DFT results

| Compound | Symmetry | System | Method | Remark | Result |
|---|---|---|---|---|---|
| wurtzite GaN | P63mc | Fe on Ga's site next to interstitial N, in its lowest form at each charge | DFT (r2SCAN) | not checked against measurements | (0/−1) acceptor level above the valence band 2.30 eV; d(ET − EV)/dp, 0/-1 level -3 meV/GPa; shift per unit pressure of the (0/-1) trap depth measured from the conduction band edge, EC − ET 38 meV/GPa |
| α-quartz GeO2 | P3121, #152 | silver in an interstitial position (Ag(i)) | hybrid DFT (HSE06) | a lower state may be missing; a less sure level; may be too deep; less sure for a partly filled d or f shell; the host's gap may be too narrow; this method missed its lab check | (+1/0) donor level above the valence band 5.46 eV; (+1/0) donor level below the conduction band 0.13 eV |
| α-SnO | P4/nmm | interstitial Cl | DD-RSH-CAM + a hydrogenic model with r²SCAN's band mass | an unsure finite-size correction; a lower state may be missing; the host's gap may be too wide; this method missed its lab check | (+1/0) donor level above the valence band 0.55 eV |
| baddeleyite-type HfO2 | - | barium–hydrogen defect pair (Ba(Hf)–H(i)), net spin 1 μB at charge 0 and 0 μB at charge -1, in a metastable form at charge -1 | DD-r²SCAN | one charge is never the lowest (negative U) | (0/−1) acceptor level above the valence band 1.84 eV; (0/−1) acceptor level below the conduction band 4.74 eV |